Calculated properties

Q: What does r²SCAN give for Mg2SnS4 (space group Pnma)?
A: The rms displacement along one axis at 298 K (Mg) is 0.111 Å, the rms displacement along one axis at 298 K (Sn) is 0.093 Å and the rms displacement along one axis at 298 K (S) is 0.098 Å.